Simulation summary

Task: estimate the r²SCAN result for LaCoRuB2 (No. 119).
Answer: electrons per atom (filled shells, La 5d) 1.9, band centre from the Fermi level (filled shells, La 5d) -2.70 eV, electrons per atom (filled shells, La 4f) 0.2, band centre from the Fermi level (filled shells, La 4f) -2.07 eV, electrons per atom (filled shells, Co 3d) 7.8 and band centre from the Fermi level (filled shells, Co 3d) -1.77 eV

Task: estimate the r²SCAN result for Eu2GeMoO8 (No. 82).
Answer: electrons per atom (filled shells, Ge 4p) 1.0, band centre from the valence band top (filled shells, Ge 4p) -3.51 eV, electrons per atom (filled shells, Mo 4d) 3.3, band centre from the valence band top (filled shells, Mo 4d) -5.03 eV, electrons per atom (filled shells, O 2p) 4.8 and band centre from the valence band top (filled shells, O 2p) -2.56 eV

Q: What does r²SCAN give for tetragonal Pr2MoO6 (No. 142)?
A: The electrons per atom (filled shells, Pr 5d) is 1.2, the band centre from the valence band top (filled shells, Pr 5d) is -2.09 eV, the electrons per atom (filled shells, Mo 4d) is 3.4, the band centre from the valence band top (filled shells, Mo 4d) is -4.72 eV, the electrons per atom (filled shells, O 2p) is 4.8 and the band centre from the valence band top (filled shells, O 2p) is -2.29 eV.

Task: estimate the r2SCAN+U result for CuSbF7 (No. 74).
Answer: electrons per atom (filled shells, Cu 3d) 9.1, band centre from the valence band top (filled shells, Cu 3d) -2.30 eV, electrons per atom (filled shells, Sb 5s) 0.6, band centre from the valence band top (filled shells, Sb 5s) -7.89 eV, electrons per atom (filled shells, Sb 5p) 0.8 and band centre from the valence band top (filled shells, Sb 5p) -4.61 eV

Q: What does r²SCAN give for Y3Mg3CuZnGa (P-6)?
A: The electrons per atom (filled shells, Ga 4s) is 1.3, the band centre from the Fermi level (filled shells, Ga 4s) is -6.11 eV, the electrons per atom (filled shells, Ga 4p) is 3.1 and the band centre from the Fermi level (filled shells, Ga 4p) is -1.50 eV.

Task: estimate the r²SCAN result for Cu3Ag (No. 12).
Answer: electrons per atom (filled shells, Cu 3d) 9.8, band centre from the Fermi level (filled shells, Cu 3d) -2.84 eV, electrons per atom (filled shells, Ag 4d) 9.8 and band centre from the Fermi level (filled shells, Ag 4d) -5.13 eV

Task: estimate the r²SCAN result for Ho7Co6Sn23 (No. 164).
Answer: electrons per atom (filled shells, Sn 5p) 2.6 and band centre from the Fermi level (filled shells, Sn 5p) -3.28 eV

Q: What does r2SCAN+rVV10 give for AsIF8 (C2/c)?
A: The electrons per atom (filled shells, As 4s) is 0.6, the band centre from the valence band top (filled shells, As 4s) is -10.46 eV, the electrons per atom (filled shells, As 4p) is 0.9, the band centre from the valence band top (filled shells, As 4p) is -6.66 eV, the electrons per atom (filled shells, I 5p) is 3.0 and the band centre from the valence band top (filled shells, I 5p) is -2.95 eV.

Task: estimate the r²SCAN result for Zn6Ga2Al (P-1).
Answer: electrons per atom (filled shells, Zn 3d) 10, band centre from the Fermi level (filled shells, Zn 3d) -7.88 eV, electrons per atom (filled shells, Ga 4s) 1.3, band centre from the Fermi level (filled shells, Ga 4s) -6.24 eV, electrons per atom (filled shells, Ga 4p) 2.6 and band centre from the Fermi level (filled shells, Ga 4p) -4.41 eV

Q: What does r2SCAN+rVV10 give for HfGeBr6 (C2/m)?
A: The electrons per atom (filled shells, Hf 5d) is 2.5, the electrons per atom (filled shells, Ge 4s) is 2.0, the band centre from the valence band top (filled shells, Ge 4s) is -6.34 eV, the electrons per atom (filled shells, Ge 4p) is 1.6, the electrons per atom (filled shells, Br 4p) is 5.3 and the band centre from the valence band top (filled shells, Br 4p) is -2.34 eV.

Q: What does r²SCAN give for MgPd9Zn2 (No. 123)?
A: The electrons per atom (filled shells, Pd 4d) is 9.4, the band centre from the Fermi level (filled shells, Pd 4d) is -2.61 eV, the electrons per atom (filled shells, Zn 3d) is 10 and the band centre from the Fermi level (filled shells, Zn 3d) is -7.01 eV.

Task: estimate the r²SCAN result for Nb2RuGa3 (P63/mmc).
Answer: electrons per atom (filled shells, Nb 4d) 4.2, band centre from the Fermi level (filled shells, Nb 4d) -1.99 eV, electrons per atom (filled shells, Ru 4d) 7.4, band centre from the Fermi level (filled shells, Ru 4d) -2.54 eV, electrons per atom (filled shells, Ga 4s) 0.9 and band centre from the Fermi level (filled shells, Ga 4s) -7.61 eV

Q: What does r²SCAN give for Mg2MnPd3 (C2/m)?
A: The electrons per atom (filled shells, Mn 3d) is 5.4, the band centre from the Fermi level (filled shells, Mn 3d) is -3.56 eV, the electrons per atom (filled shells, Pd 4d) is 9.6 and the band centre from the Fermi level (filled shells, Pd 4d) is -3.46 eV.

Q: What does r²SCAN give for RuAsTe (No. 14)?
A: The electrons per atom (filled shells, Te 5s) is 1.7, the band centre from the valence band top (filled shells, Te 5s) is -11.50 eV, the electrons per atom (filled shells, Te 5p) is 4.0 and the band centre from the valence band top (filled shells, Te 5p) is -3.35 eV.

Q: What does r²SCAN give for ordered SrZn2In0.5Ga1.5 (No. 115)?
A: The electrons per atom (filled shells, Zn 3d) is 10, the band centre from the Fermi level (filled shells, Zn 3d) is -7.44 eV, the electrons per atom (filled shells, In 5s) is 1.4, the band centre from the Fermi level (filled shells, In 5s) is -5.58 eV, the electrons per atom (filled shells, In 5p) is 2.7 and the band centre from the Fermi level (filled shells, In 5p) is -2.85 eV.

Task: estimate the r²SCAN result for AgZnAsS3 (Cc).
Answer: electrons per atom (filled shells, As 4p) 2.7, electrons per atom (filled shells, S 3p) 4.8 and band centre from the valence band top (filled shells, S 3p) -2.89 eV

Q: What does r²SCAN give for C1b MnCoSb?
A: The electrons per atom (filled shells, Sb 5p) is 3.8 and the band centre from the Fermi level (filled shells, Sb 5p) is -3.83 eV.

Task: estimate the r2SCAN+rVV10 result for Rb3PaSb3Se8 (No. 166).
Answer: electrons per atom (filled shells, Rb 4p) 6.0, band centre from the valence band top (filled shells, Rb 4p) -12.26 eV, electrons per atom (filled shells, Pa 6d) 2.4, electrons per atom (filled shells, Pa 5f) 1.8, band centre from the valence band top (filled shells, Pa 5f) -0.99 eV and electrons per atom (filled shells, Sb 5s) 2.0

Q: What does r2SCAN+rVV10 give for AgPaI6 (No. 12)?
A: The electrons per atom (filled shells, Ag 4d) is 9.9, the band centre from the valence band top (filled shells, Ag 4d) is -3.30 eV, the electrons per atom (filled shells, Pa 6d) is 2.8, the electrons per atom (filled shells, Pa 5f) is 1.7, the band centre from the valence band top (filled shells, Pa 5f) is -1.51 eV and the electrons per atom (filled shells, I 5p) is 5.1.

Q: What does r²SCAN give for CaIrPtAl2 (P4/nmm)?
A: The electrons per atom (filled shells, Ir 5d) is 8.3, the band centre from the Fermi level (filled shells, Ir 5d) is -2.64 eV, the electrons per atom (filled shells, Pt 5d) is 9.2, the band centre from the Fermi level (filled shells, Pt 5d) is -3.93 eV, the electrons per atom (filled shells, Al 3p) is 2.2 and the band centre from the Fermi level (filled shells, Al 3p) is -3.48 eV.

Task: estimate the r2SCAN+rVV10 result for C19H24Cl2N2O9 (P1).
Answer: electrons per atom (filled shells, N 2p) 3.4, band centre from the valence band top (filled shells, N 2p) -6.68 eV, electrons per atom (filled shells, Cl 3p) 1.4 and band centre from the valence band top (filled shells, Cl 3p) -7.62 eV

Task: estimate the r²SCAN result for SrLa11 (No. 191).
Answer: electrons per atom (filled shells, La 5d) 2.3, band centre from the Fermi level (filled shells, La 5d) -0.84 eV, electrons per atom (filled shells, La 4f) 0.1 and band centre from the Fermi level (filled shells, La 4f) -0.55 eV

Q: What does r²SCAN give for PaRu3H (No. 221)?
A: The electrons per atom (filled shells, Pa 6d) is 3.1, the band centre from the Fermi level (filled shells, Pa 6d) is -2.99 eV, the electrons per atom (filled shells, Pa 5f) is 1.7, the band centre from the Fermi level (filled shells, Pa 5f) is -1.65 eV, the electrons per atom (filled shells, Ru 4d) is 7.2 and the band centre from the Fermi level (filled shells, Ru 4d) is -2.36 eV.

Task: estimate the r²SCAN result for V6FeRh (No. 65).
Answer: electrons per atom (filled shells, V 3d) 4.0, band centre from the Fermi level (filled shells, V 3d) -1.71 eV, electrons per atom (filled shells, Fe 3d) 6.8, band centre from the Fermi level (filled shells, Fe 3d) -2.47 eV, electrons per atom (filled shells, Rh 4d) 8.2 and band centre from the Fermi level (filled shells, Rh 4d) -4.00 eV

Task: estimate the r²SCAN result for Sc3SbN2 (No. 194).
Answer: electrons per atom (filled shells, N 2p) 4.2 and band centre from the Fermi level (filled shells, N 2p) -4.30 eV

Q: What does r2SCAN+rVV10 give for Cs2(OH)Br (No. 11)?
A: The electrons per atom (filled shells, Cs 5p) is 5.9, the band centre from the valence band top (filled shells, Cs 5p) is -6.99 eV, the electrons per atom (filled shells, O 2p) is 5.2, the band centre from the valence band top (filled shells, O 2p) is -1.04 eV, the electrons per atom (filled shells, H 1s) is 0.3 and the band centre from the valence band top (filled shells, H 1s) is -3.77 eV.

Task: estimate the r²SCAN result for NdRhGe (No. 62).
Answer: electrons per atom (filled shells, Nd 5d) 2.2, band centre from the Fermi level (filled shells, Nd 5d) -2.42 eV, electrons per atom (filled shells, Rh 4d) 8.3, band centre from the Fermi level (filled shells, Rh 4d) -2.66 eV, electrons per atom (filled shells, Ge 4s) 1.3 and band centre from the Fermi level (filled shells, Ge 4s) -9.08 eV

Q: What does r²SCAN give for PbHgTc2O8 (R-3m)?
A: The electrons per atom (filled shells, Pb 6s) is 1.9, the band centre from the valence band top (filled shells, Pb 6s) is -6.81 eV, the electrons per atom (filled shells, Pb 6p) is 0.7, the band centre from the valence band top (filled shells, Pb 6p) is -5.21 eV, the electrons per atom (filled shells, Hg 5d) is 10 and the band centre from the valence band top (filled shells, Hg 5d) is -3.75 eV.

Q: What does r²SCAN give for BaAg3Si (P4/nmm)?
A: The electrons per atom (filled shells, Ba 5p) is 6.0, the band centre from the Fermi level (filled shells, Ba 5p) is -14.12 eV, the electrons per atom (filled shells, Ag 4d) is 9.8, the band centre from the Fermi level (filled shells, Ag 4d) is -5.34 eV, the electrons per atom (filled shells, Si 3p) is 3.6 and the band centre from the Fermi level (filled shells, Si 3p) is -2.91 eV.

Task: estimate the r2SCAN+rVV10 result for PNH3F5 (No. 14).
Answer: electrons per atom (filled shells, P 3p) 0.9, band centre from the valence band top (filled shells, P 3p) -5.16 eV, electrons per atom (filled shells, N 2p) 4.2, band centre from the valence band top (filled shells, N 2p) -4.07 eV, electrons per atom (filled shells, H 1s) 0.4 and band centre from the valence band top (filled shells, H 1s) -4.74 eV

Task: estimate the r²SCAN result for BaPd5Sn3 (No. 63).
Answer: electrons per atom (filled shells, Sn 5p) 2.8 and band centre from the Fermi level (filled shells, Sn 5p) -3.07 eV

Q: What does r2SCAN+rVV10 give for K2GaSb2 (No. 62)?
A: The electrons per atom (filled shells, K 3p) is 6.0, the band centre from the valence band top (filled shells, K 3p) is -14.43 eV, the electrons per atom (filled shells, Ga 4s) is 1.2, the band centre from the valence band top (filled shells, Ga 4s) is -6.33 eV, the electrons per atom (filled shells, Ga 4p) is 2.1 and the electrons per atom (filled shells, Sb 5s) is 1.6.